hexagonal La3Ca2Ge3 (space group P6_3/mcm) / r²SCAN / shear modulus 32.5 GPa / Young's modulus 80.3 GPa / lateral contraction ratio ν 0.24 / volumetric mass density 5.05 g/cm^3 / hydrostatic bulk modulus 49.9 GPa / A_U 0.13
ScNi2IrB (space group P4/mmm) / r²SCAN / shear modulus 63.3 GPa / Young's modulus 172 GPa / lateral contraction ratio ν 0.35 / volumetric mass density 9.68 g/cm^3 / hydrostatic bulk modulus 194 GPa / A_U 2.3
Ga4SnS7 (space group Pc) / r²SCAN / shear modulus 20.5 GPa / Young's modulus 51.2 GPa / lateral contraction ratio ν 0.25 / volumetric mass density 3.67 g/cm^3 / hydrostatic bulk modulus 34.0 GPa / A_U 0.68 [expt.: density 3.757 g/cm³ (monoclinic, calculated from X-ray cell)]
rhombohedral InPd3Sr2 (space group R-3m) / r²SCAN / shear modulus 28.3 GPa / Young's modulus 75.4 GPa / lateral contraction ratio ν 0.33 / volumetric mass density 7.69 g/cm^3 / hydrostatic bulk modulus 74.7 GPa / A_U 0.86